BiF8Pd2 [C2/m, no. 12]; r²SCAN+rVV10; elastic constant (C44): 10.7 GPa; elastic constant (C55): 17.6 GPa; elastic constant (C66): 13.9 GPa; elastic constant (C15): -21.7 GPa; elastic constant (C25): 4.7 GPa; elastic constant (C35): -9.2 GPa
H6IrK2Rb [Fm-3m, no. 225]; r²SCAN; cohesive energy with spin-orbit coupling: 2.73 eV/atom